Calculated properties

- tetragonal NbRhCo2 (P4/mmm): rSCAN density of states within about 0.2 eV of the Fermi energy 0.730 states/eV per atom, mean Fermi speed 3.423 10⁵ m/s
- HfTiAu2 (P4mm), -0.75% biaxial strain in the (001) plane: DFT-LDA density of states within about 0.2 eV of the Fermi energy 0.532 states/eV per atom, mean Fermi speed 4.363 10⁵ m/s, total energy per atom referenced to zero strain 1.171 meV/atom, direction-averaged in-plane stress σip (positive for tension) -1.571 GPa
- δ-AuSn (P63/mmc): r2SCAN+D3(BJ) density of states within about 0.2 eV of the Fermi energy 0.312 states/eV per atom, mean Fermi speed 12.10 10⁵ m/s
- HfAu4Ga (Cmmm): DFT (r2SCAN) density of states within about 0.2 eV of the Fermi energy 0.235 states/eV per atom, direction-averaged Drude plasma frequency 4.511 eV, orientationally averaged ρλ figure of merit 20.78 10⁻¹⁶ Ω m²
- tetragonal Fe2Ga (I4/mcm): WC density of states within about 0.2 eV of the Fermi energy 0.677 states/eV per atom, spin polarization near the Fermi level -49.61 %, largest local spin magnetic moment μ_spin 2.365 μ_B
- rhombohedral TiVC2 (R3m): MGGAC density of states within about 0.2 eV of the Fermi energy 0.587 states/eV per atom, mean Fermi speed 2.416 10⁵ m/s
- tetragonal SrPb2Bi (P4/mmm), +1.6% isotropic strain within the (110) plane: hybrid DFT (HSE06) (remark: doubtful) density of states within about 0.2 eV of the Fermi energy 0.500 states/eV per atom
- cubic MnGa (P213): DFT (r2SCAN) density of states within about 0.2 eV of the Fermi energy 0.555 states/eV per atom, spin polarization near the Fermi level -69.25 %, largest local spin magnetic moment μ_spin 3.397 μ_B
- IrSn2 (Fm-3m): rSCAN density of states within about 0.2 eV of the Fermi energy 0.403 states/eV per atom, mean Fermi speed 8.116 10⁵ m/s
- tetragonal Sr2RuAgN (P4/mmm): r2SCAN+SOC density of states within about 0.2 eV of the Fermi energy 0.373 states/eV per atom
- orthorhombic Y2Fe4Si3Ge (Amm2), +1.2% isotropic strain within the (001) plane: DFT-LDA density of states within about 0.2 eV of the Fermi energy 0.808 states/eV per atom
- Sc3RhIn2 (P4/mmm): WC density of states within about 0.2 eV of the Fermi energy 0.642 states/eV per atom
- monoclinic HfSnSe2Te2 (C2/m): DFT-LDA density of states within about 0.2 eV of the Fermi energy 0.416 states/eV per atom
- CuAg4In3 (P-6m2): MS-B86bl (remark: doubtful) density of states within about 0.2 eV of the Fermi energy 0.378 states/eV per atom
- orthorhombic YAuC2 (Amm2): DFT (PBEsol) (remark: doubtful: it relaxed to a cell whose proportions differ from the given one's by over 8%) density of states within about 0.2 eV of the Fermi energy 0.257 states/eV per atom, mean Fermi speed 4.932 10⁵ m/s, direction-averaged Drude plasma frequency 3.731 eV, orientationally averaged ρλ figure of merit 19.93 10⁻¹⁶ Ω m²
- orthorhombic LaCu2Pt3 (Cmmm): DFT (PBEsol) density of states within about 0.2 eV of the Fermi energy 0.463 states/eV per atom, shear modulus (VRH average) 61.33 GPa, Hill Young's modulus EH 163.8 GPa, direction-averaged Drude plasma frequency 4.587 eV, orientationally averaged ρλ figure of merit 13.78 10⁻¹⁶ Ω m², VRH Poisson's ratio 0.336